First-principles data

Task: estimate the HSE06 hybrid DFT result for Ba on the C site (BaC) in 4H-SiC in P6₃mc (substitutional site 2b, coordination number 4 with Si ligands, mean bond length at the site 1.88 Å) (remark: a charge may not be stable).
Answer: zero-phonon line for hole capture in charge state +1 1.85 eV, relaxation energy E_rel (hole capture, initial charge +1) 0.18 eV, average phonon energy for hole capture in charge state +1 87 meV, S (Huang–Rhys, lower bound) for h⁺ capture at q = +1 2.1, classical barrier height Eb for nonradiative h⁺ capture at q = +1 3.90 eV and photoluminescence peak energy for radiative recombination of a valence-band hole with the defect in charge state +1 1.67 eV

Q: What does DD-RSH-CAM give for Ru on a lattice site (RuC) in C in Fd3̄m?
A: The zero-phonon line for hole capture in charge state -1 is 5.10 eV, the relaxation energy E_rel (hole capture, initial charge -1) is 0.35 eV, the average phonon energy for hole capture in charge state -1 is 90 meV, the S (Huang–Rhys, lower bound) for h⁺ capture at q = -1 is 3.9, the classical barrier height Eb for nonradiative h⁺ capture at q = -1 is 15.87 eV and the photoluminescence peak energy for radiative recombination of a valence-band hole with the defect in charge state -1 is 4.74 eV.

Q: What does DD-RSH-CAM give for Ni on the Zr site (NiZr) in tetragonal ZrO₂ (remark: this method missed its lab check on levels)?
A: The zero-phonon line (ZPL) for electron capture at q = -1 is 4.42 eV, the reorganisation energy λ for electron capture by a centre of charge -1 is 1.48 eV, the mean phonon energy ħω for electron capture at q = -1 is 67 meV, the lower bound to the Huang-Rhys S factor for electron capture at a centre in charge state -1 is 22.0, the classical barrier for electron capture by multiphonon emission at a center of charge -1 is 1.47 eV and the emission peak energy for radiative electron capture in charge state -1 is 2.95 eV.

Q: What does DD-RSH-CAM give for B on the Mo site (BMo) in 2H-MoSe₂ in P6₃/mmc (remark: a lower state may be missing; this method missed its lab check on levels)?
A: The zero-phonon line (ZPL) for electron capture at q = 0 is 0.87 eV, the reorganisation energy λ for electron capture by a centre of charge 0 is 0.03 eV, the emission peak energy for radiative electron capture in charge state 0 is 0.84 eV and the emission linewidth at room temperature for electron capture by the 0 charge state is 0.09 eV.

Q: What does r²SCAN with HSE06 band edges + a polaron self-interaction correction give for interstitial B in B-Ta2O5 in C2/c (remark: a lower state may be missing)?
A: The zero-phonon line for hole capture in charge state +2 is 3.96 eV, the relaxation energy E_rel (hole capture, initial charge +2) is 0.82 eV, the average phonon energy for hole capture in charge state +2 is 90 meV, the S (Huang–Rhys, lower bound) for h⁺ capture at q = +2 is 9.1, the classical barrier height Eb for nonradiative h⁺ capture at q = +2 is 3.02 eV and the emission FWHM at room temperature for hole capture in charge state +2 is 0.66 eV.

Task: estimate the r²SCAN with HSE06 band edges + a polaron self-interaction correction result for B on the Ga site (BGa) in β-Ga₂O₃ (Wyckoff position 4i, 4-fold coordinated by O, average bond length 1.85 Å).
Answer: zero-phonon line (ZPL) for electron capture at q = +1 3.20 eV, reorganisation energy λ for electron capture by a centre of charge +1 1.48 eV, mean phonon energy ħω for electron capture at q = +1 64 meV, lower bound to the Huang-Rhys S factor for electron capture at a centre in charge state +1 23.1, classical barrier for electron capture by multiphonon emission at a center of charge +1 0.49 eV and emission linewidth at room temperature for electron capture by the +1 charge state 0.79 eV

Task: estimate the HSE06 hybrid DFT result for Cu on the Si site (CuSi) in sinoite (Si₂ON₂) (remark: this method missed its lab check on levels).
Answer: zero-phonon line (ZPL) for electron capture at q = -1 3.99 eV, reorganisation energy λ for electron capture by a centre of charge -1 0.70 eV, mean phonon energy ħω for electron capture at q = -1 111 meV, lower bound to the Huang-Rhys S factor for electron capture at a centre in charge state -1 6.3, classical barrier for electron capture by multiphonon emission at a center of charge -1 3.89 eV and emission peak energy for radiative electron capture in charge state -1 3.29 eV

Q: What does r²SCAN with HSE06 band edges + a polaron self-interaction correction give for Al on the Ge site (AlGe) in α-quartz GeO₂ (remark: this method missed its lab check on levels)?
A: The zero-phonon line (ZPL) for electron capture at q = 0 is 3.23 eV, the reorganisation energy λ for electron capture by a centre of charge 0 is 1.13 eV, the mean phonon energy ħω for electron capture at q = 0 is 68 meV, the lower bound to the Huang-Rhys S factor for electron capture at a centre in charge state 0 is 16.7, the classical barrier for electron capture by multiphonon emission at a center of charge 0 is 0.98 eV and the emission linewidth at room temperature for electron capture by the 0 charge state is 0.70 eV.

Q: What does r²SCAN with HSE06 band edges give for Sr on the Si site (SrSi) in zinc-blende GeSi (remark: not converged with the cell's size)?
A: The zero-phonon line for hole capture in charge state -1 is 0.66 eV.

Task: estimate the DD-RSH-CAM result for interstitial W (Wᵢ) in In₄AsP₃ in P4̄3m (ordered alloy) (remark: a lower state may be missing; this method missed its lab check on levels).
Answer: zero-phonon line for hole capture in charge state +1 0.71 eV, relaxation energy E_rel (hole capture, initial charge +1) 0.23 eV, average phonon energy for hole capture in charge state +1 30 meV, S (Huang–Rhys, lower bound) for h⁺ capture at q = +1 7.8, classical barrier height Eb for nonradiative h⁺ capture at q = +1 0.25 eV and photoluminescence peak energy for radiative recombination of a valence-band hole with the defect in charge state +1 0.48 eV

Task: estimate the r²SCAN+rVV10 with HSE06 band edges result for Pd on Mo's site in 2H-MoS2 in P63/mmc (remark: a lower state may be missing).
Answer: zero-phonon line (ZPL) for electron capture at q = 0 0.78 eV, reorganisation energy λ for electron capture by a centre of charge 0 0.12 eV, mean phonon energy ħω for electron capture at q = 0 26 meV, lower bound to the Huang-Rhys S factor for electron capture at a centre in charge state 0 4.5, classical barrier for electron capture by multiphonon emission at a center of charge 0 0.95 eV and emission linewidth at room temperature for electron capture by the 0 charge state 0.19 eV

Q: What does HSE06 hybrid DFT give for Si on the Al site (SiAl) in ScAl₇N₈ (scandium aluminum nitride) in Cm (ordered-alloy cell, site 4b, N coordination number 4, mean interatomic distance to these N atoms 1.89 Å) (remark: a lower state may be missing; a charge may not be stable; this method missed its lab check on levels)?
A: The zero-phonon line for hole capture in charge state 0 is 5.16 eV, the relaxation energy E_rel (hole capture, initial charge 0) is 1.23 eV, the average phonon energy for hole capture in charge state 0 is 76 meV, the S (Huang–Rhys, lower bound) for h⁺ capture at q = 0 is 16.1, the classical barrier height Eb for nonradiative h⁺ capture at q = 0 is 3.13 eV and the photoluminescence peak energy for radiative recombination of a valence-band hole with the defect in charge state 0 is 3.93 eV.